First-principles data

PrCr4Ge2 [P42/mnm] | PBE (remark: 4f levels left out) | calculated gap between occupied and unoccupied bands at the sampled k-points (may overestimate the band gap, reported as 0 below 0.1 eV) 0.00 eV
SiSn [Cm], +1% biaxial strain in the (001) plane | PBEsol (remark: doubtful) | DOS within ~0.4 eV of E_F 0.429 states/eV per atom | total energy per atom referenced to zero strain 0.820 meV atom⁻¹